NbTaHfSrO8 (space group Cm, monoclinic); DFT-PBE (remark: doubtful: it includes the strain energy of another functional's geometry); energy of mixing from SrHfTa2O8 and SrHfNb2O8 in the Cm structure -12.12 meV/atom